Calculated properties

Formula; Theory; Remark; Activation barrier relative to the adsorbed reactant [eV]
the reaction Ru(C2H5)Cp(CO)* → Ru(C2H5)(CO)* + (Cp)* on Ru(10-15); optB88-vdW//rev-vdW-DF2; "the same calculation in rev-vdW-DF2 missed its lab check; the barrier may be too low, as DFT didn't follow the whole path; the barrier may be far too high, as the path may not begin at the reactant's lowest pose"; 0.42